DFT results

KNa3Zr2Se6 [C2/m] by r2SCAN+rVV10 -> volume 24.8 Å³ per atom